First-principles data

| formula | space group | system | functional | remark | theoretical minimum direct band gap [eV] | experiment |
|---|---|---|---|---|---|---|
| ordered Sn₀.₇₅Si₀.₂₅O₂ | #65 | P = 20 GPa | r2SCAN | - | 2.937 | - |
| ZnIn₂SiO₆ | #148 | (0001) in-plane biaxial strain of +2% | PBE | - | 1.386 | - |
| Pb₂BiTaO₆ | #38 | biaxially strained by +1% in the (001) plane, cell otherwise fixed | HSE06@PBE | doubtful: the step to a band edge, which was taken from another method's bands, may not hold here | 2.929 | - |
| YAlN₂ | #12 | - | r²SCAN+SOC | - | 1.004 | - |
| LiRhO₂ | #166 | constrained to the LiCoO₂ lattice | HSE03 | - | 3.437 | - |
| ordered Cs₀.₅Rb₀.₅GeBr₃ | #123 | constrained to the CsRbSn₂Br₆ lattice | HSE06 | - | 1.641 | - |
| GaAsP₂Se₆ | #4 | (100) in-plane biaxial strain of +2% | r2SCAN | - | 0.679 | - |
| Bi₃SbSeTe₅ | #8 | - | HSE06@PBE | - | 0.763 | - |
| WS2 | P63/mmc | at 3 GPa | PBEsol | - | 1.890 | WS2 (P63/mmc) at ambient pressure: smallest direct gap = 1.98 eV (300 K, A exciton transition energy, exciton binding not added) |
| ordered Ta₀.₂₅Nb₀.₇₅N | #5 | - | r2SCAN | - | 0.869 | - |
| Zr₃SiO₈ | #47 | - | LDA | - | 1.277 | - |
| InSe | - | two-dimensional crystal, isotropic in-plane strain of -0.5% | HSE06 | - | 2.378 | - |